DFT results

Crystal	Symmetry	System	Method	Result
TiCoNiSi6	P3m1, no. 156	-	LDA	heat of formation -0.43 eV atom⁻¹
lithium antimonate	R-3, no. 148	-	PBEsol	heat of formation -1.78 eV atom⁻¹
CoNi3Al4	P4/mmm, no. 123	rhodium at the cobalt position (Rh_{Co}), on 1 of 4 sublattice sites	PBEsol	unit-cell parameter a 2.856 angstrom; lattice parameter c 11.52 angstrom; mean distance between the dopant and its 8 nearest neighbours 2.513 angstrom; atomic volume change ΔΩ/Ω0 1.160 %
SnGe7	Amm2, no. 38	arsenic at the germanium position (As_{Ge}) (site 2 of 5), with 14.3% arsenic	r2SCAN	electronic DOS in a window of about ±0.4 eV centered on the Fermi energy 0.245 states/eV per atom